Computed values

| Crystal | Symmetry | Theory | Density of states within about 0.2 eV of the Fermi level [states/eV per atom] |
|---|---|---|---|
| NbZrSe2Te2 | Cm | rev-vdW-DF2 | 0.557 |
| Hf4C2TeSe | P-6m2 | N12 | 0.191 |